monoclinic O2Zr, Rh on the Zr site, charge +2, spin 3/2, about C1 symmetry, nucleus: O with 1 Rh at 1.83 Å and 2 Zr at 2.29 to 2.56 Å, 1.83 Å from the atom with the most spin by HSE06 hybrid DFT (remark: a lower, rearranged state exists) → ¹⁷O hyperfine coupling (Axx + Ayy + Azz)/3 -16.3 MHz, uniaxial hyperfine constant b of the oxygen-17 nucleus (A∥ = a + 2b) 15.3 MHz, CQ(¹⁷O) -2.94 MHz, nuclear quadrupole coupling asymmetry η 0.46, N↑ − N↓ in the atom's Voronoi cell 0.555 electrons, s-projected spin magnetization within the atom's PAW sphere 0.010 electrons
corundum (Al2O3), Zn–vacancy defect pair (Zn(Al)–Vac(O)), charge 0, spin 1/2, about C1 symmetry, nucleus: O with 4 Al at 1.85 to 2.01 Å, 4.01 Å from the atom with the most spin by r2SCAN on HSE06 geometries (remark: in a test radical the isotropic part was over 25% off the all-electron value) → ¹⁷O hyperfine coupling (Axx + Ayy + Azz)/3 -28.6 MHz, uniaxial hyperfine constant b of the oxygen-17 nucleus (A∥ = a + 2b) -4.88 MHz
monoclinic HfO2, Ba–vacancy defect pair (Ba(Hf)–Vac(O)), charge -3, spin 1/2, on the O site with 3 Hf at a mean 2.08 Å, about C1 symmetry, nucleus: O with 3 Hf at 2.06 to 2.11 Å, 3.69 Å from the atom with the most spin by DD-PBE0 on HSE06 geometries → ¹⁷O hyperfine coupling (Axx + Ayy + Azz)/3 -24.5 MHz, uniaxial hyperfine constant b of the oxygen-17 nucleus (A∥ = a + 2b) -4.28 MHz, CQ(¹⁷O) 1.30 MHz, N↑ − N↓ in the atom's Voronoi cell 0.069 electrons
zircon-type HfO4Si, Fe on the Hf site, charge 0, spin 3, about C1 symmetry, nucleus: O with 1 Si at 1.67 Å and 1 Hf at 2.14 Å, 2.8 Å from the atom with the most spin by r2SCAN on HSE06 geometries (remark: the ground state is unsure; in a test radical the isotropic part was over 25% off the all-electron value) → ¹⁷O hyperfine coupling (Axx + Ayy + Azz)/3 -13.6 MHz, uniaxial hyperfine constant b of the oxygen-17 nucleus (A∥ = a + 2b) -16.3 MHz
beta-Ga2O3 (C2/m), Fe on Ga's site next to Li on Ga's site, charge 0, spin 5/2, on the Ga site with 4 O at a mean 1.84 Å and the Ga site with 6 O at a mean 2.00 Å, about C1 symmetry, nucleus: O with 1 Li at 2.00 Å and 2 Ga at 2.01 to 2.02 Å, 4.3 Å from the atom with the most spin by r2SCAN on HSE06 geometries (remark: in a test radical the isotropic part was over 25% off the all-electron value) → ¹⁷O hyperfine coupling (Axx + Ayy + Azz)/3 -19.9 MHz, uniaxial hyperfine constant b of the oxygen-17 nucleus (A∥ = a + 2b) -25.1 MHz
HfO4Zr (Pc), Al–N defect pair (Al(Zr)–N(O)), polar orthorhombic phase, Hf and Zr in alternate (001) planes, charge +1, spin 1/2, on the O site with 1 Hf and 2 Zr at a mean 2.11 Å, about C1 symmetry, nucleus: O with 1 N at 1.41 Å, 1 Zr at 2.16 Å and 1 Hf at 2.26 Å, 1.41 Å from the atom with the most spin by r2SCAN on HSE06 geometries (remark: in a test radical the isotropic part was over 25% off the all-electron value) → ¹⁷O hyperfine coupling (Axx + Ayy + Azz)/3 -18.1 MHz, uniaxial hyperfine constant b of the oxygen-17 nucleus (A∥ = a + 2b) -18.2 MHz
GaInO4Zn (P2/m), Rh on the Ga site, Ga and Zn ordered in rows, charge -1, spin 1/2, about Cs symmetry, nucleus: O with 2 Zn at 1.92 Å, 1 Ga at 1.96 Å and 1 Rh at 2.25 Å, 2.25 Å from the atom with the most spin by r2SCAN on HSE06 geometries (remark: in a test radical the isotropic part was over 25% off the all-electron value) → ¹⁷O hyperfine coupling (Axx + Ayy + Azz)/3 -78.7 MHz, uniaxial hyperfine constant b of the oxygen-17 nucleus (A∥ = a + 2b) -15.8 MHz
α-quartz O2Si, Hf–Zr defect pair (Hf(Si)–Zr(Si)), charge -1, spin 1/2, about C1 symmetry, nucleus: O with 1 Hf at 1.92 Å and 1 Zr at 1.98 Å, 1.98 Å from the atom with the most spin by DD-PBE0 on HSE06 geometries (remark: a lower, rearranged state exists) → ¹⁷O hyperfine coupling (Axx + Ayy + Azz)/3 -3.78 MHz, uniaxial hyperfine constant b of the oxygen-17 nucleus (A∥ = a + 2b) -10.6 MHz, N↑ − N↓ in the atom's Voronoi cell 0.083 electrons